First-principles data

Ba2Mn3O2Sb2 in I4/mmm, dilute solid solution of magnesium / r²SCAN (remark: it replaces Mn) / ΔH_sol at saturation 0.68 eV / solute misfit volume 0.2 Å³ per solute atom
GaNSc3 in Pm-3m, dilute solid solution of hafnium / r²SCAN (remark: it replaces Sc) / ΔH_sol at saturation 0.42 eV / solute misfit volume -0.6 Å³ per solute atom
half-Heusler NiSbZn, dilute solid solution of copper / r²SCAN (remark: it replaces Ni) / ΔH_sol at saturation 0.07 eV / solute misfit volume 3.6 Å³ per solute atom
N8NbTi7 in Fm-3m, dilute solid solution of aluminum / r²SCAN (remark: it replaces Nb) / ΔH_sol at saturation 0.45 eV / solute misfit volume -4.7 Å³ per solute atom
Al3TiN4 in Pm-3m, dilute Cu solute / r²SCAN (remark: it replaces Al) / ΔH_sol at saturation -0.42 eV / solute misfit volume 3.0 Å³ per solute atom
Ta3S2 in Aem2, dilute O solute on S's site / r²SCAN / ΔH_sol at saturation 0.48 eV / solute misfit volume -3.9 Å³ per solute atom
tetragonal dimolybdenum nitride, dilute solid solution of tungsten / r²SCAN (remark: it replaces Mo) / ΔH_sol at saturation 0.24 eV / solute misfit volume 0.3 Å³ per solute atom
ζ-dimanganese nitride, dilute O_N / r²SCAN / ΔH_sol at saturation 0.81 eV / solute misfit volume 3.9 Å³ per solute atom
Cu3Sn in P63/mmc, dilute solid solution of hafnium / r²SCAN (remark: it replaces Sn) / ΔH_sol at saturation 0.93 eV / solute misfit volume -0.2 Å³ per solute atom
Sc8C4N in R-3m, dilute Cu solute / r²SCAN (remark: it replaces C) / ΔH_sol at saturation 0.57 eV / solute misfit volume 12.0 Å³ per solute atom
ε-tetramanganese nitride, dilute O_N / r²SCAN / ΔH_sol at saturation 1.38 eV / solute misfit volume 2.1 Å³ per solute atom
SnTeZr in P4/nmm, dilute solid solution of manganese / r²SCAN (remark: it replaces Sn) / ΔH_sol at saturation 0.47 eV / solute misfit volume -7.9 Å³ per solute atom / solute magnetic moment 4.1 Bohr magnetons